Computed values

RPBE//r²SCAN+rVV10 run on fluorinated α-Al2O3(0001), with 10.2 F per nm², reaction Al* + 3 F* + 3 CH4(g) → Al vacancy + Al(CH3)3(g) + 3 HF(g) at a top Al atom (originally bonded to 3 F and 3 O), in a rebuilt form of the surface, 1.37 nm² cell (remark: r2SCAN+rVV10 missed its lab check on which materials etch; the starting site has a lower form; the surface has many rebuilt forms, and lower ones may exist) finished: overall reaction energy per atom removed = 8.45 eV
r²SCAN+rVV10 run on bulk La2O3 (space group P-3m1), etch reaction 1/2 La2O3(s) + 3 Hhfac(g) → La(hfac)3(g) + 1.5 H2O(g) finished: overall reaction energy per atom removed = -0.81 eV